Calculated properties

- Zr2GeSiSe2 in Immm: r2SCAN computed bandgap 0.00 eV
- Li2 S2 Si1 Te1 in Cmc21: the study of doping limits (r2SCAN, against HSE06's band edges) p-type pinning level E_pin − E_VBM 0.80 eV, upper limit of the Fermi level under n-type doping, measured down from the CBM 0.71 eV, lower of the n-type and p-type doping limits 0.71 eV